rev-vdW-DF2 predicts that CH₃OH(ads) → CH₂OH(ads) + H(ads) on Ru(0001) at a CH₃ precoverage of 5.9 nm⁻² (periodic surface cell of 1.02 square nanometres) (remark: this method missed its lab check on clean surfaces' barriers) has an activation barrier relative to the adsorbed reactant of 0.71 eV, a reverse activation barrier from the separately adsorbed products of 0.98 eV and a transition-state energy relative to that on the clean surface, both referenced to the gas phase of 0.35 eV.

RPBE//rev-vdW-DF2 predicts that the reaction Ru(CO)4* → Ru(CO)3* + CO* on Ru/Si-terminated CsCl-type RuSi(110) precovered with 3.1 N(CH3)2 per nm² (periodic surface cell of 0.97 square nanometres) (remark: the surface itself rearranges) has an activation barrier relative to the adsorbed reactant of 0.87 eV and a transition-state energy referenced to the vapor-phase reactant of -0.35 eV.

rev-vdW-DF2 gives the reaction Al(dmap)* → Al* + dmap* on Al/Cu-terminated η2-CuAl(001) (axes b < c < a) (dmap: 1-dimethylamino-2-propoxide) (remark: this method missed its lab check; DFT didn't follow the whole path) an activation barrier relative to the adsorbed reactant of 1.29 eV.

r²SCAN+rVV10//rev-vdW-DF2 gives the reaction cyclo[CH2CH2CH2CHCH]* → cyclo[CH2CH2CHCHCH]* + H* on Mo/N-terminated β-Mo2N(001) (remark: the same calculation in rev-vdW-DF2 missed its lab check) an activation barrier relative to the adsorbed reactant of 0.35 eV and a transition-state energy referenced to the vapor-phase reactant of -1.55 eV.

RPBE//rev-vdW-DF2 gives the loss of one H atom from adsorbed CCOH to the Ir(100) surface, leaving CCO* and H* an activation barrier relative to the adsorbed reactant of 1.19 eV.

RPBE//rev-vdW-DF2 gives the elementary step CH₂C(C)CH₂* + * → CH₂CC* + CH₂* on Al-terminated Ni₂Al₃(101̄1) an activation barrier relative to the adsorbed reactant of 1.43 eV.

optB88-vdW//rev-vdW-DF2 predicts that MoO₂Br₂(a) → MoOBr₂(a) + O(a) on Si-terminated t-MoSi₂(112) predosed to a coverage of 19.4 Mo atoms/nm² (periodic surface cell of 1.24 square nanometres) (remark: the same calculation in rev-vdW-DF2 missed its lab check on clean surfaces' barriers; the surface itself rearranges; an adsorbed state may be short-lived; it may split as it lands; the barrier may be far too high, as the path may not begin at the reactant's lowest pose) has an activation barrier relative to the adsorbed reactant of 1.05 eV.

optB88-vdW//rev-vdW-DF2 predicts that the conversion of surface-bound CH₃OH to surface-bound CH₂OH and one H adatom on Mo(110) with acac preadsorbed at an areal density of 2.3 nm⁻² (1.75 nm² cell, acac: acetylacetonate) (remark: the same calculation in rev-vdW-DF2 missed its lab check on clean surfaces' barriers; the layer has a lower arrangement that the search missed; the barrier may be too high, as the path starts above the reactants' lowest state) has an activation barrier relative to the adsorbed reactant of 1.25 eV and a reverse activation barrier from the separately adsorbed products of 1.06 eV.